formula & functional & remark & segregation energy relative to the most stable site in bulk Ru (negative = favourable) [eV] \\
\hline
Ir migration along the hcp Ru (11-21)[1-100] symmetric tilt GB & RPBE & the same calculation in r2SCAN missed its lab check & 0.00 \\